DFT results

Zn at the coherent interface of Cu(111) with two sheets of h-BN, most stable site, one solute atom per 0.66 nm², matched at 1:1 surface cells, rotated by 0°, BN strained by 0.7% and 0.7%; r²SCAN+rVV10 (remark: an idealized interface, with no sites tried inside the BN); shortest Zn-Cu distance from the solute: 2.53 Å; shortest Zn-N distance from the solute: 3.07 Å; shortest Zn-B distance from the solute: 3.39 Å; Bader charge of the Zn solute: 0.20 e; Voronoi volume of the Zn solute: 14.3 Å³